Calculations on Pb2CdS3 (Immm) (+4.5% biaxial strain in the (001) plane) with r2SCAN (remark: without LO-TO splitting) yield a highest-frequency Γ mode without LO–TO splitting of 227 1/cm.

Calculations on Sc2NiZn (Amm2) with r2SCAN (remark: without LO-TO splitting) yield a highest-frequency Γ mode without LO–TO splitting of 260 1/cm.

With PBEsol, we obtain for YAl2 (P6/mmm) (-2% biaxial strain in the (0001) plane) (remark: without LO-TO splitting) a highest-frequency Γ mode without LO–TO splitting of 398 1/cm.

Calculations on dolomite-type SrMgC2O6 (ε_biax = +1% in the (0001) plane) with r²SCAN+D3(BJ) (remark: without LO-TO splitting) yield a highest-frequency Γ mode without LO–TO splitting of 1452 1/cm.

Calculations on tetragonal NaMgBiO4 (I-4, no. 82) (at 20 GPa) with PBEsol (remark: without LO-TO splitting) yield a highest-frequency Γ mode without LO–TO splitting of 648 1/cm.

Calculations on rhombohedral GeSi6C (R3m, no. 160) (at 5 GPa) with PBEsol (remark: without LO-TO splitting) yield a highest-frequency Γ mode without LO–TO splitting of 760 1/cm.

Calculations on cubic ordered Sr0.5Ca0.5Cd (Fm-3m, no. 225) with PET-MAD-S 1.6 (machine-learned potential) (remark: without LO-TO splitting) yield a highest-frequency Γ mode without LO–TO splitting of 148 1/cm.

With r2SCAN, we obtain for MoSi2-type Au2Al (I4/mmm) (remark: without LO-TO splitting) a highest-frequency Γ mode without LO–TO splitting of 191 1/cm.